According to r²SCAN ΔSCF on r²SCAN+rVV10 geometries, a surface Ti atom (bonded to 5 O, and to O of the adsorbate; 2.5 Å below the adsorbate-free surface's top heavy atom) beside intact adsorbed EtOH on chlorinated rutile TiO2(110), with 2.6 terminal Cl and 2.6 bridging Cl per nm² (at a coverage of 0.87/nm²) (remark: its lab check passed, but had no case like this; the substrate's Ti line converged slowly; less sure for a transition metal in a compound) has a Ti 2p3/2 XPS shift due to initial-state effects, measured from the substrate's own peak of 0.07 eV.